First-principles data

- oxygen vacancy (V_O) close to the interface between amorphous ZrO₂ and amorphous Al₂O₃, 0.6 Å deep in the a-ZrO₂ layer measured from interface 2, bonded to 1 Al and 3 Zr: HISS (remark: one site in one model; a metastable level in HSE06; the same calculation in HSE06 missed its lab check) +1/0 CTL referenced to the VBM of amorphous ZrO₂ 4.11 eV
- H interstitial near the amorphous ZrO₂/amorphous SiO₂ interface, distance to interface 1 = 1.3 Å, in a-SiO₂, CN(O) = 1 at q = +1, CN(Si) = 1 at q = -1: hybrid DFT (HSE06) (remark: one site in one model; a metastable level; the H stays a proton, with its electrons on the stack's own atoms; its depth differs with its charge; this method missed its lab check) 0/-1 CTL referenced to the VBM of amorphous ZrO₂ 2.26 eV, EC − Et (0/-1, a-ZrO₂) 2.80 eV, 0/-1 CTL referenced to the VBM of amorphous SiO₂ 3.03 eV, EC − Et (0/-1, a-SiO₂) 4.45 eV